Calculated properties

Pb2HgTe3 [Immm]
functional: MACE-MPA-0 (machine-learned potential)
ΔH<sub>f</sub>: -0.27 eV per atom

Cs<sub>2</sub>SiCl<sub>5</sub>Br [#107]
functional: DFT-r2SCAN
ΔH<sub>f</sub>: -1.74 eV per atom

La2Au6In [Fm-3m]
functional: vdW-DF3-opt2
remark: doubtful: it includes the strain energy of another functional's geometry
ΔH<sub>f</sub>: -0.56 eV per atom

SrB<sub>2</sub>S<sub>4</sub> [#87]
functional: DFT-r2SCAN
ΔH<sub>f</sub>: -1.05 eV per atom

Sn<sub>4</sub>SSe<sub>2</sub>Te [#160]
functional: DFT (LDA)
ΔH<sub>f</sub>: -0.36 eV per atom

TaNb<sub>2</sub>Si<sub>6</sub> [#1]
functional: DFT-HSE06
remark: doubtful: it includes the strain energy of another functional's geometry
ΔH<sub>f</sub>: -0.60 eV per atom

TaNbS<sub>4</sub> [#10]
functional: r2SCAN+rVV10
ΔH<sub>f</sub>: -1.25 eV per atom

Ir7Ag [Fm-3m]
functional: BEEF-vdW
ΔH<sub>f</sub>: 0.23 eV per atom